Q: What does r2SCAN+U+rVV10 give for monoclinic TlCuSO₅H (No. 11)?
A: The Cu magnetic moment is 0.74 μ_B.

Q: What does r2SCAN+rVV10 give for monoclinic UAu₂Cs₂Te₄ (No. 12)?
A: The DOS at EF with SOC is 0.31 per eV per atom.